DFT results

* attack of aqueous F⁻ on the oxide of SiGe (modeled by the Ge(OH)3-OSiH3 cluster) with rupture of the Ge–O bond, 6 further explicit waters, etchant at 1 mol/L, associative path: LC-ωPBE-D3(BJ)/SMD//B3LYP-D4 (remark: this method missed its lab check) ΔG(separated reactants → reactant complex) at 25 °C 2.2 kJ mol⁻¹, G(TS1) − G(separated reactants) for Ge–F formation at 25 °C 32.4 kJ mol⁻¹, Gibbs energy of the addition intermediate at 25 °C measured from the isolated reactants 4.2 kJ mol⁻¹, ΔG_TS2 relative to the free reactants (Ge-O breaking, T = 25 °C) 56.7 kJ mol⁻¹, relative free energy of the product complex (PC) at 25 °C, with the sum of the isolated reactants set to zero 18.8 kJ mol⁻¹
* silicon nitride wet-etch step in which water, aided by NH3, cleaves the Si-N bond of the model cluster Si(OH)3-NHSi(OH)3 in aqueous solution, 3 further explicit waters, etchant at 1 mol/L, associative path: LC-ωPBE-D3(BJ)/SMD//B3LYP-D4 (remark: this method missed its lab check) ΔG(separated reactants → reactant complex) at 25 °C 8.8 kJ mol⁻¹, Gibbs energy of activation for TS1 measured from the separated reactants (Si-O formation and H transfer, 25 °C) 54.4 kJ mol⁻¹, ΔG of the first intermediate (adduct) vs. separated reactants at 25 °C 40.1 kJ mol⁻¹, free energy of the hydrogen-transfer transition state TS2 with respect to the isolated reactants at 25 °C 54.8 kJ mol⁻¹, Gibbs free energy change from the separated reactants to the second intermediate, an adduct, at 25 °C 20.6 kJ mol⁻¹, G_rel of the 3rd TS (Si-N bond-breaking step, T = 25 °C, zero at isolated reactants) 26.6 kJ mol⁻¹
* the aqueous cleavage of the Mo-O bond of MoO2(OH)-OMoO2OH (a cluster model of MoO3) by water, no further explicit waters, etchant at 1 mol/L, hydrolysis: ωB97M-V/C-PCM//B3LYP-D4 (remark: this method missed its lab check; includes the metal's uptake of water; the metal may hold too few waters; forms with a further bridge, which can be much lower, were left out) ΔG(separated reactants → reactant complex) at 25 °C 7.1 kJ mol⁻¹, G(TS) − ΣG(isolated reactants) for Mo–O bond cleavage at 25 °C 24.2 kJ mol⁻¹, relative free energy of the product complex (PC) at 25 °C, with the sum of the isolated reactants set to zero 47.1 kJ mol⁻¹
* Hf-O bond breaking by H2O in the water-solvated HfF3-OHf(OH)3 cluster model of HfO2, 3 further explicit waters, in pure water, hydrolysis: PBE0-D3(BJ)/SMD//B3LYP-D4 (remark: this method missed its lab check; includes the metal's uptake of water; the metal may hold too few waters; forms with a further bridge, which can be much lower, were left out) ΔG(separated reactants → reactant complex) at 25 °C -111.0 kJ mol⁻¹, G(TS) − ΣG(isolated reactants) for Hf–O bond cleavage at 25 °C -53.0 kJ mol⁻¹, relative free energy of the product complex (PC) at 25 °C, with the sum of the isolated reactants set to zero -75.1 kJ mol⁻¹